Computed values

PET-MAD-S 1.6 (machine-learned potential) run on Ag₅Ge in C2/m finished: mean atomic volume = 17 Å3/atom